First-principles data

Within r2SCAN, interstitial B in wurtzite AlN (P63mc) (charge +3) is found to have an on-site force constant of B along the softest direction of 15.7 eV/Å², an on-site force constant of B along the intermediate principal axis of 33.9 eV/Å² and a largest eigenvalue of the on-site force-constant matrix of B of 33.9 eV/Å².
Within r2SCAN, B on C's site in 4H-SiC (P63mc) (4H polytype, quasi-cubic (k) C site, neutral, 1 unpaired electron) (remark: rough, as its electronic state depends on the k-points; the force constants are rough) is found to have an on-site force constant of B along the softest direction of 16.3 eV/Å², an on-site force constant of B along the intermediate principal axis of 21.3 eV/Å² and a largest eigenvalue of the on-site force-constant matrix of B of 25.6 eV/Å².
Within HSE06, a B dopant on an O site in B1 MgO (charge state +3, B relaxed off-center, resembling an interstitial–vacancy pair) is found to have an on-site force constant of B along the softest direction of 23.9 eV/Å², an on-site force constant of B along the intermediate principal axis of 27.0 eV/Å² and a largest eigenvalue of the on-site force-constant matrix of B of 27.0 eV/Å².
Within HSE06, a B interstitial in wurtzite GaN (in the q = +3 charge state) (remark: from a small supercell, whose images affect the defect strongly) is found to have an on-site force constant of B along the softest direction of 16.9 eV/Å², an on-site force constant of B along the intermediate principal axis of 34.3 eV/Å² and a largest eigenvalue of the on-site force-constant matrix of B of 34.3 eV/Å².